First-principles data

Q: What does r²SCAN+rVV10 give for Ba₄Pd (No. 10)?
A: The bulk modulus is 11 GPa.

Q: What does r²SCAN+rVV10 give for Y₆BiSb₂Se₃ (No. 12)?
A: The interband ε2 (0.5 eV) is 21, the interband ε2 (0.75 eV) is 7.2, the interband ε2 (1 eV) is 3.6, the interband ε2 (1.25 eV) is 4.0, the interband ε2 (1.5 eV) is 4.3 and the interband ε2 (2 eV) is 5.8.

Task: estimate the r2SCAN result for Y3ScAu2 (Pmc21).
Answer: absorption of a small sphere in water (400 to 700 nm) 20 μm²/μm³ and absorption of a small sphere in water (700 to 1350 nm) 5.7 μm²/μm³

Q: What does r2SCAN give for Ca₃PdIn₃Ge₂ (No. 189)?
A: The bulk modulus is 62 GPa.

Task: estimate the r²SCAN shifted to the HSE06 gap result for PbAu2S4 (I41/a).
Answer: refractive index at long wavelengths 3.35, electronic permittivity 11.2, refractive index at 589 nm 3.84, birefringence at long wavelengths 0.544, birefringence at 589 nm 0.936 and onset of direct absorption at 1 per μm 1.11 eV

Q: What does r²SCAN+U give for CdCoP₄O₁₂ (No. 15)?
A: The energy above hull is 0.0 meV/atom and the density is 3.57 g/cm³.

Task: estimate the r2SCAN result for Ag₈Sb₅As₃S₁₆ (No. 1).
Answer: bulk modulus 41 GPa

Q: What does r2SCAN give for AgZn₄Al (No. 216)?
A: The mean Bader charge (Ag) is -0.23 e, the mean Bader charge (Zn) is -0.10 e and the mean Bader charge (Al) is 0.63 e.